Simulation summary

UAuBaTe3 in Cmcm, #63
functional: HSE06
theoretical direct gap Eg^dir: 0.73 eV

PuScRbBr6 in P-31c, #163
functional: HSE06
theoretical direct gap Eg^dir: 0.84 eV